Calculated properties

Task: estimate the PBEsol result for molybdenum mononitride in Pnma.
Answer: density of states N(E) averaged over approximately EF ± 0.2 eV 0.418 states/eV per atom

Task: estimate the v2-sregTM result for Sr2FeTaO6 in P4/mmm (ε_biax = +1% in the (001) plane).
Answer: density of states N(E) averaged over approximately EF ± 0.2 eV 0.231 states/eV per atom, spin polarization near the Fermi level -49.94 % and highest spin moment of any atom 3.681 Bohr magnetons

Task: estimate the optB88-vdW result for NiAuAgSn2 in P3m1.
Answer: density of states N(E) averaged over approximately EF ± 0.2 eV 0.361 states/eV per atom

Q: What does r2SCAN+D3(BJ) give for PtNO2F6 in Cmmm (at 8 GPa)?
A: The density of states N(E) averaged over approximately EF ± 0.2 eV is 0.495 states/eV per atom, the spin polarization near the Fermi level is -91.74 % and the highest spin moment of any atom is 0.458 Bohr magnetons.